First-principles data

Calculations on rhombohedral FrOsF6 [No. 148] with r2SCAN yield a volume of 18.7 A^3/atom.

Calculations on a neutral In-on-Ba antisite in Ba2Pd3In [R-3m] (24-atom cell, from the pure elements) with r²SCAN+SOC (remark: doubtful: it includes the strain energy of another functional's geometry) yield a formation energy E_f of 0.06 eV.

With r2SCAN, we obtain for the (110) surface of Y5CuGa4 [P4/mmm] (7.4 Å film) a surface energy σ of 1.11 J/m^2.

With WC, we obtain for a neutral Sr vacancy in tetragonal Sr2AuZn4Al3 [No. 115] (supercell size: 40 atoms) an electronic DOS in a window of about ±0.4 eV centered on the Fermi energy of 0.417 states/eV per atom.

With MVS, we obtain for orthorhombic Ca3CdO2S2 [No. 25] (remark: doubtful) a harmonic average of the effective mass of holes over crystal directions of 0.782 m₀.

With PBEsol+DMFT, we obtain for the (110) surface of FeCo4Al3 [P4/mmm] (6.0 Å film) a largest persistent d-electron local moment in the paramagnet of 2.546 μB and a max. d-shell μ_inst of 2.769 μB.

Calculations on the (010) surface of α-RuP4 [P21/c] (7.0 Å film) with PBEsol yield a surface energy σ of 2.01 J/m^2.

With r2SCAN, we obtain for the cubic CaInF6(001) surface [No. 225] (slab thickness = 17.2 Å) an electronic DOS in a window of about ±0.2 eV centered on the Fermi energy of 1.999 states/eV per atom.

Calculations on the rhombohedral Fe2O3(10-11) surface [No. 167] (slab thickness = 5.8 Å) with PBEsol yield a surface energy σ of 1.69 J/m^2. As measured, Fe2O3 (haematite, R-3c) has a mean surface energy of 1.357 J/m² (surface free energy in vacuo).

With N12, we obtain for O on the F site in rhombohedral Ag8SF6 [No. 148] (1/12 substitution) (remark: doubtful: it includes the strain energy of another functional's geometry) a ΔE_sub of 2.58 eV.

With r2SCAN, we obtain for a neutral C vacancy (next to 3 C) in monoclinic GeSiC3 [No. 8] (supercell size: 50 atoms) an electronic DOS in a window of about ±0.4 eV centered on the Fermi energy of 0.143 states/eV per atom.

With HSE06, we obtain for the monoclinic Pt8PdAl2(001) surface [No. 12] (slab thickness = 11.9 Å) (remark: doubtful: it includes the strain energy of another functional's geometry) a surface energy σ of 1.97 J/m^2.